According to LDA, a neutral H interstitial in Mg2SSe (R3m) (32-atom cell, from the pure elements) (remark: doubtful: it includes the strain energy of another functional's geometry) has a ΔEf of 1.86 eV.

At the LDA level, Vac_{W}× (next to 2 Ge and 4 Si) in ordered WSi0.5Ge0.5 (#25) (32-atom cell, μi = μi(pure element)) (remark: doubtful: it includes the strain energy of another functional's geometry) shows a ΔEf of 2.35 eV.